Calculated properties

1. Ti₃CoPd₂Ge₃ in Amm2: TPSS (remark: doubtful: it includes the strain energy of another functional's geometry) formation energy -0.69 eV/atom
2. Fe₇Pb in I4/mmm: MS0 (remark: doubtful: it includes the strain energy of another functional's geometry) formation energy 0.16 eV/atom